Calculated properties

[HSE06] MgSeO4 (space group I-4), (100) surface, 5.4 Å film (remark: doubtful: it includes the strain energy of another functional's geometry): surface energy = 0.42 J/m2
[HSE03] Mg2Pd3Sn (space group P-3m1), (10-10) surface, 11.7 Å film (remark: doubtful: it includes the strain energy of another functional's geometry): surface energy = 1.13 J/m2